## Al2O3 in P63/mmc
HSEsol results
calculated bandgap energy: 6.15 eV
expt.: Al2O3 (phase not stated): band gap = 8.8 eV (direct)

## In5GaSe3S3 in Cm, 2D form, 1-layer slab
r2SCAN+D3(BJ) results
cleaving energy: 0.26 J/m^2

## SnSi3 in P-4m2, neutral antisite Sn on the Si sublattice (site 3 of 5), in the tin-rich limit, using a cell of 24 atoms
HSE06 hybrid DFT results
remark: doubtful: it includes the strain energy of another functional's geometry
ΔEf: 0.46 eV

## MgScCo4B4 in P4/mmm, neutral Sc vacancy defect, 40-atom simulation cell, with respect to the elemental phases
optB88-vdW results
remark: doubtful: it includes the strain energy of another functional's geometry
ΔEf: 4.14 eV

## Sr3SiCl2 in Immm, (100) surface, 12.2 Å film
DFT-LDA results
remark: doubtful: it includes the strain energy of another functional's geometry
surface energy σ: 0.49 J/m^2

## Rb2ReCl6 in Fm-3m
r2SCAN+D3(BJ) results
remark: not the ground state
magnetic moment per atom: 0.33 μ_B/atom

## NaSi3Ge3 in Cmc21
r2SCAN meta-GGA results
remark: doubtful: the cell and its end members may not have kept one structure
E_mix (ref. NaSi6 and NaGe6, both Cmcm): 21.31 meV atom⁻¹

## SnGe12Si3 in P3m1, neutral Si vacancy defect (site 3 of 3), 64-atom simulation cell, with respect to the elemental phases
MACE-MPA-0 (machine-learned potential) results
ΔEf: 1.83 eV

## Zr8Ge2C3N3 in P-3m1, neutral antisite Ge on the N sublattice (site 2 of 2), 48-atom simulation cell, with respect to the elemental phases
r2SCAN meta-GGA results
ΔEf: 4.60 eV

## InMnTiS3 in Cmcm, neutral antisite In on the Ti sublattice, 36-atom simulation cell, with respect to the elemental phases
r2SCAN meta-GGA results
remark: not the ground state; doubtful: it includes the strain energy of another functional's geometry
ΔEf: 3.90 eV

## Ti2Ni3Si4 in P-3m1, (11-20)-oriented surface, t_film = 7.6 Å
r2SCAN meta-GGA results
mean density of states in a window of roughly ±0.2 eV centred on EF: 0.524 states/eV per atom

## Sc3GaN4 in C2/m
HSE12+SOC results
calculated lowest direct bandgap: 2.737 eV

## Fe6Co2PtNi in P4mm, Al substituting for Fe (next to 8 Fe), 3.33% Al
DFT (PBEsol) results
mean density of states in a window of roughly ±0.4 eV centred on EF: 0.887 states/eV per atom
near-EF spin polarization: -48.69 %
net magnetic moment of the simulation cell (spin only): 98.76 μB
largest atomic spin magnetic moment: 2.883 μB

## Pd3Au8 in C2/m, (100) surface, 8.6 Å film
DFT (PBEsol) results
mean density of states in a window of roughly ±0.2 eV centred on EF: 0.339 states/eV per atom

## Ta5Ru3 in P4/mmm
r2SCAN+SOC results
mean density of states in a window of roughly ±0.2 eV centred on EF: 1.059 states/eV per atom

## Li3SrNb4O12 in Im-3, neutral antisite Sr on the Li sublattice, 40-atom simulation cell, with respect to the elemental phases
DFT-LDA results
remark: doubtful: it includes the strain energy of another functional's geometry
ΔEf: -1.48 eV

## SrCa7 in Fm-3m, Y incorporated on the Sr sublattice, site fraction 1/4
r2SCAN-L results
remark: doubtful: it includes the strain energy of another functional's geometry
substitutional energy: 0.31 eV

## MnZnFe4O8 in F-43m, neutral F interstitial defect, 28-atom supercell
DFT (PBEsol) results
mean density of states in a window of roughly ±0.4 eV centred on EF: 0.664 states/eV per atom
near-EF spin polarization: -80.67 %
net magnetic moment of the simulation cell (spin only): 17 μB
largest atomic spin magnetic moment: 3.643 μB

## alpha-BeBr2, Se incorporated on the Br sublattice, x_Se = 5%
r2SCAN+D3(BJ) results
calculated largest spacing between adjacent energy levels near the Fermi level: 4.160 eV
calculated E_LUMO − E_HOMO: 1.443 eV

## AuAg4In in Cmmm
DFT (PBEsol) results
remark: without LO-TO splitting
top zone-centre optical mode: 161 cm-1

## SrCuBiSe3 in P-1, neutral Xe interstitial defect, 36-atom simulation cell, with respect to the elemental phases
N12 results
remark: doubtful: it includes the strain energy of another functional's geometry
ΔEf: 2.09 eV

## Zr2Ti3RuN6 in C2/m, (010)-oriented surface, t_film = 9.2 Å
r2SCAN+D3(BJ) results
mean density of states in a window of roughly ±0.2 eV centred on EF: 0.610 states/eV per atom

## Al2NP in Cm, (010)-oriented surface, t_film = 8.7 Å
DFT (PBEsol) results
surface energy σ: 1.00 J/m^2

## Ba3CoC4 in P-1
WC results
calculated bandgap energy: 0.00 eV